Computed values

[HLE17] ZrSnO₄ (zirconium tin oxide) (I4₁md): calculated band-gap energy = 2.91 eV
[PET-OMat-S (machine-learned potential)] CsHAs₂MoO₉ (P2₁/c): bulk modulus K = 19 GPa
[DFT (PBEsol)] NaSbF6 (Fm-3m): electron effective mass m* = 0.91 m₀
[GAM] HfTa3Nb4 (P4/mmm): electronic density of states near the Fermi level (within about 0.4 eV) = 1.492 states/eV per atom